Simulation summary

## CdZnCuMgSe₄ in #82, P = 6 GPa
DFT-r2SCAN results
lowest optical phonon at the zone centre (negative if imaginary): 48.35 cm⁻¹